Q: What does rev-vdW-DF2 give for the CH3C(CH2)CH2/Cu(111) adsorption system?
A: The net Bader charge on the adsorbate is -0.21 e, the work function change on adsorption (one adsorbate per 0.9 nm²) is -0.76 eV and the highest harmonic wavenumber of the adsorbate is 3078 cm-1.